CuAl4 (C2/m, #12)
functional: OFR2
remark: doubtful: it includes the strain energy of another functional's geometry
formation energy per atom: -0.04 eV per atom

CsSnClBr2 (Amm2, #38)
functional: PBEsol+D3(BJ)
remark: doubtful: it includes the strain energy of another functional's geometry
formation energy per atom: -1.53 eV per atom

SrMg2CuIn (I4mm)
functional: vdW-DF-cx
remark: doubtful: it includes the strain energy of another functional's geometry
formation energy per atom: -0.18 eV per atom

V2Pd (P4/nmm, #129)
functional: r²SCAN
formation energy per atom: -0.20 eV per atom

NiMoAs2 (P6_3/mmc, #194)
functional: optPBE-vdW
formation energy per atom: -0.23 eV per atom

PtMn2Ni2 (P4/m, #83), periodic 1/1 multilayer
functional: GGA-PBEsol
formation energy per atom: -0.11 eV per atom

Ti4Sn2CP (P-6m2, #187), periodic 2/2 multilayer
functional: OFR2
remark: doubtful: it includes the strain energy of another functional's geometry
formation energy per atom: -0.78 eV per atom

Zr4RhCu (Cmmm)
functional: AM05
remark: doubtful: it includes the strain energy of another functional's geometry
formation energy per atom: -0.34 eV per atom

SiGeSe2S2 (P21), 2 + 2 superlattice
functional: PET-MAD-S 1.6+D3(BJ) (machine-learned potential)
formation energy per atom: -0.53 eV per atom

Sr4CdInSi2 (Pmm2, #25), periodic 2/2 multilayer
functional: GGA-PBEsol
formation energy per atom: -0.39 eV per atom

Ag2AlGaS4 (P3m1, #156), periodic 2/2 multilayer
functional: LDA
remark: doubtful: it includes the strain energy of another functional's geometry
formation energy per atom: -0.66 eV per atom

LaSc3As2P2 (Cmmm, #65), periodic 1/1 multilayer
functional: r²SCAN
formation energy per atom: -1.62 eV per atom